YOs4B4 in P42/nmc by r2SCAN → heat of formation -0.32 eV atom⁻¹
Sm(SeO3)F in P21/m by r2SCAN → heat of formation -2.54 eV atom⁻¹
Mn3Cr2O8 in C2/m by r2SCAN → heat of formation -2.10 eV atom⁻¹
MnV2O6 in I4/mmm by r2SCAN+U → heat of formation -2.27 eV atom⁻¹; vs lab value: MnV2O6 (C2/m): formation enthalpy -477.9 kcal/mol, or -2.303 eV/atom (powder, 298.15 K, from the elements, solution calorimetry)